We ran DLPNO-CCSD(T)/CBS//B3LYP-D4 plus ωB97M-V/SMD solvation on neutral Si–N hydrolysis of Si(OH)2F-NHSiH3 (Si3N4 cluster model) in water (3 further explicit waters, in pure water, associative path) (remark: this method missed its lab check) and found that its relative Gibbs energy of TS4 (Si-N bond breaking, 25 °C, separated reactants set to zero) is 14.1 kJ/mol and its Gibbs free energy of the product complex relative to the separated reactants at 25 °C is -17.7 kJ/mol. We ran LC-ωPBE-D3(BJ)/SMD//B3LYP-D4 on Si-N bond breaking by H2O (H3PO4-assisted, aqueous, Si3N4 cluster model Si(NH2)2F-N(SiH3)2) (3 further explicit waters, etchant at 1 mol/L, associative path) (remark: this method missed its lab check) and found that its ΔG(TS4) vs. separated reactants (Si-O formation, 25 °C) is -31.0 kJ/mol, its Gibbs free energy of the fourth intermediate (adduct) relative to the separated reactants at 25 °C is -52.0 kJ/mol, its Gibbs free energy at 25 °C of adduct intermediate Int5 referenced to the infinitely separated reactants is -58.8 kJ/mol, its Gibbs energy of the sixth transition state relative to the separated reactants (H transfer, 25 °C) is -36.7 kJ/mol, its INT6 adduct free energy at 25 °C referenced to infinitely separated reactants is -56.6 kJ/mol and its Gibbs energy of the seventh transition state relative to the separated reactants (Si-N breaks, 25 °C) is -32.9 kJ/mol. When Si-N bond breaking by HF(aq) plus H3O⁺(aq) in SiCN modeled as a Si(NH2)3-N(CH3)SiH3 cluster (3 further explicit waters, etchant at 1 mol/L, its parts already together, associative path) is calculated with ωB97M-V/SMD//B3LYP-D4 (remark: this method missed its lab check; in ωB97M-V/SMD it lies below a neighboring minimum, so is no barrier from that side), the Gibbs free energy of the fourth transition state (H transfer) relative to the separated reactants at 25 °C is -124.4 kJ/mol. When the reaction in water in which HF, acting with HCl, cleaves the Si–O bond of a SiF3-OSi(OH)3 cluster used to model SiO2 (3 further explicit waters, etchant at 1 mol/L, its parts already together, associative path) is calculated with PBE0-D3(BJ)/SMD//B3LYP-D4 (remark: this method missed its lab check), the relative Gibbs energy of TS4 (Si-O bond breaking, 25 °C, separated reactants set to zero) is 30.0 kJ/mol and the Gibbs free energy of the product complex relative to the separated reactants at 25 °C is 23.9 kJ/mol. We ran DLPNO-CCSD(T)/CBS//B3LYP-D4 plus ωB97M-V/SMD solvation on aqueous Si-N bond scission in Si(NHSiH3)2F-NHSiH3 (a cluster representing silicon nitride) by HF in the presence of H3O⁺ (3 further explicit waters, etchant at 1 mol/L, its parts already together, associative path) (remark: this method missed its lab check; in ωB97M-V/SMD it lies below a neighboring minimum, so is no barrier from that side) and found that its Gibbs free energy of the fourth transition state (H transfer) relative to the separated reactants at 25 °C is -41.0 kJ/mol. When the scission of the Si-N bond of Si(NH2)(OH)2-NHSiH3 (a Si3N4 model cluster) by OH⁻ in aqueous solution (3 further explicit waters, etchant at 1 mol/L, associative path) is calculated with ωB97M-V/C-PCM//B3LYP-D4 (remark: this method missed its lab check; in ωB97M-V/SMD it lies below a neighboring minimum, so is no barrier from that side), the Gibbs free energy of the fourth transition state (H transfer) relative to the separated reactants at 25 °C is 46.5 kJ/mol and the Gibbs energy of the fifth transition state relative to the separated reactants (Si-N breaks and H transfer, 25 °C) is 50.9 kJ/mol. When the H2SO4-promoted aqueous-phase hydrolysis of the Si-O linkage in the SiF3-OSi(OH)3 cluster representing SiO2 (3 further explicit waters, etchant at 1 mol/L, its parts already together, associative path) is calculated with r2SCAN-D4/SMD//B3LYP-D4 (remark: this method missed its lab check; the vibrations don't confirm a saddle), the relative Gibbs energy of TS4 (Si-O bond breaking, 25 °C, separated reactants set to zero) is 39.5 kJ/mol. We ran DLPNO-CCSD(T)/CBS//B3LYP-D4 plus ωB97M-V/SMD solvation on the wet-etch step in which HF in water breaks the Si-O bond of the SiO2 cluster model SiF3-OSi(OH)3 (3 further explicit waters, etchant at 1 mol/L, associative path) (remark: this method missed its lab check) and found that its relative Gibbs energy of TS4 (Si-O bond breaking, 25 °C, separated reactants set to zero) is 24.2 kJ/mol and its Gibbs free energy of the product complex relative to the separated reactants at 25 °C is 16.6 kJ/mol. We ran ωB97M-V/SMD//B3LYP-D4 on Si-N cleavage in SiH(NH2)2-NHSiH3 (cluster model of H-rich nitride or polysilazane, water as reactant and solvent) (3 further explicit waters, in pure water, associative path) (remark: this method missed its lab check) and found that its relative Gibbs energy of TS4 (Si-N bond breaking, 25 °C, separated reactants set to zero) is 13.1 kJ/mol and its Gibbs free energy of the product complex relative to the separated reactants at 25 °C is -43.6 kJ/mol. We ran ωB97M-V/C-PCM//B3LYP-D4 on the cleavage of the Si–N bond of Si(NH2)2-NH in cyclic Si(NH2)2NH(SiH2NH)2, a cluster model for silicon nitride, by aqueous OH⁻ (3 further explicit waters, etchant at 1 mol/L, associative path) (remark: this method missed its lab check) and found that its Gibbs energy of the fourth transition state relative to the separated reactants (Si-N breaks and 2 H transfers, 25 °C) is 90.4 kJ/mol and its Gibbs free energy of the product complex relative to the separated reactants at 25 °C is -29.8 kJ/mol. When the wet-etch step in which HF in water breaks the Si-O bond of the SiO2 cluster model SiF3-OSi(OSiH3)3 (3 further explicit waters, etchant at 1 mol/L, associative path) is calculated with LC-ωPBE-D3(BJ)/SMD//B3LYP-D4 (remark: this method missed its lab check), the G_TS4 − ΣG(isolated reactants) at 25 °C (cleavage of the Si–O bond and transfer of H) is 26.7 kJ/mol and the Gibbs free energy of the product complex relative to the separated reactants at 25 °C is 5.9 kJ/mol. We ran PBE0-D3(BJ)/SMD//B3LYP-D4 on the aqueous cleavage of the Si-N bond of Si(NH2)3-N(SiH3)2 (a cluster model of silicon nitride) by water (helped by NH3) (3 further explicit waters, etchant at 1 mol/L, associative path) (remark: this method missed its lab check) and found that its Gibbs free energy of the fourth transition state (H transfer) relative to the separated reactants at 25 °C is 49.4 kJ/mol, its Gibbs free energy of the fourth intermediate (adduct) relative to the separated reactants at 25 °C is 43.9 kJ/mol, its Gibbs free energy of the fifth transition state (Si–N bond cleavage) relative to the separated reactants at 25 °C is 46.6 kJ/mol and its Gibbs free energy of the product complex relative to the separated reactants at 25 °C is -30.9 kJ/mol. We ran PBE0-D3(BJ)/SMD//B3LYP-D4 on the Si-O bond-breaking step in wet etching of low-k OSG (modeled by the Si(CH3)(OH)2-OSi(OH)3 cluster) by HF plus H3O⁺ in water (3 further explicit waters, etchant at 1 mol/L, its parts already together, associative path) (remark: this method missed its lab check) and found that its relative Gibbs energy of TS4 (Si-O bond breaking, 25 °C, separated reactants set to zero) is 48.9 kJ/mol and its Gibbs free energy of the product complex relative to the separated reactants at 25 °C is 7.2 kJ/mol. We ran r2SCAN-D4/SMD//B3LYP-D4 on Ge-O bond breaking by acid hydrolysis (H3O⁺, aqueous) in the Ge(OH)2F-OGe(OH)3 cluster model of GeO2 (3 further explicit waters, etchant at 1 mol/L, associative path) (remark: this method missed its lab check; probably too high, as the hydronium must stay beside the bond) and found that its relative Gibbs energy of TS4 (Ge-O bond breaking, 25 °C, separated reactants set to zero) is 42.4 kJ/mol and its Gibbs free energy of the product complex relative to the separated reactants at 25 °C is 28.6 kJ/mol. We ran ωB97M-V/C-PCM//B3LYP-D4 on the aqueous cleavage of the Si-N bond of SiF3-N(SiH3)2 (a cluster model of silicon nitride) by NH2O⁻ (3 further explicit waters, etchant at 1 mol/L, associative path) (remark: this method missed its lab check) and found that its ΔG(TS4) vs. separated reactants (Si-O formation, 25 °C) is -44.6 kJ/mol, its Gibbs free energy of the fourth intermediate (adduct) relative to the separated reactants at 25 °C is -73.4 kJ/mol, its free energy of the fifth transition state (hydrogen transfer) with respect to the isolated reactants at 25 °C is -57.4 kJ/mol, its Gibbs free energy at 25 °C of adduct intermediate Int5 referenced to the infinitely separated reactants is -74.0 kJ/mol and its Gibbs free energy of the product complex relative to the separated reactants at 25 °C is -102.5 kJ/mol. When F⁻ attack on a SiF3-OSi(OH)F2 cluster representing SiO2 with Si–O bond rupture in aqueous medium (3 further explicit waters, etchant at 1 mol/L, associative path) is calculated with LC-ωPBE-D3(BJ)/SMD//B3LYP-D4 (remark: this method missed its lab check; the vibrations don't confirm a saddle), the relative Gibbs energy of TS4 (Si-O bond breaking, 25 °C, separated reactants set to zero) is -11.2 kJ/mol.